Computed values

AlICl6 (C2/m) by hybrid DFT (HSE06) → calculated minimum direct band gap 3.38 eV
U2IrGe2 (#12) by DFT (r2SCAN) (remark: the magnetic order is undecided) → magnetization M 1.03 μB per atom